Task: estimate the r2SCAN result for stannite Ag2ZnSnS4.
Answer: shear modulus of elasticity 18 GPa and modulus of elasticity in tension 49 GPa

Task: estimate the DD-r²SCANH with spin-orbit coupling result for Ca4 Cd1 S5 in R3m, #160.
Answer: computed band gap Eg 4.0 eV